Simulation summary

We ran HSE on the Ru(Al) defect in AlN and found that its ε(-1/-2) − Ev is 4.33 eV and its Ec − ε(-1/-2) is 1.27 eV.